DFT results

Sn2ZrHfO6 in Pmm2, No. 25, at the lattice parameters of Ge2ZrHfO6 by LAK → electron band mass 0.33 m₀